Crystal & System & Theory & Remark & Result \\
\hline
glassy InGaZnO$_4$ & Ga atom (with a share of the trapped electrons; neighbours O at 1.92, 1.94 and 1.94 Å; nearest metal Zn at 2.48 Å; 3.1 Å from the defect) at interstitial H (charge -1; as a hydroxyl; nearest metals Ga at 2.4 Å, Ga at 2.5 Å, Zn at 2.8 Å, Ga at 2.9 Å and Ga at 3.1 Å) & LAK on r²SCAN geometries & such values missed their lab check; a learned potential made the glass; metals trap two of the electrons, and in HSE06 such forms are almost never as stable as charge +1 & ⁷¹Ga QCC (C_Q) -27.8 MHz; quadrupole asymmetry parameter η 0.07 \\
methylated amorphous SiO$_2$ with 2.8 × 10¹⁴ Si-CH$_3$/cm² and 1.4 × 10¹⁴ OH/cm² (SiOCH model) & tetrakis(dimethylamido)hafnium adsorbed on a full inhibitor layer of acetic acid (bound by AcOH + OH* → C2H3O2* + H2O; 0.7 per nm²), simulation cell cross-section 1.45 nm² & r²SCAN+rVV10 & not checked against measurements; one patch of a glass that a learned potential made; the slab may have a lower form & molecular ΔE$_{ads}$ (negative for binding) -0.80 eV \\